First-principles data

When the H interstitial complexed with a N vacancy in c-BN (charge 0, C3v symmetry) is calculated with RPBE at r2SCAN's lattice, the d(H–B) at the defect is 1.112 Å.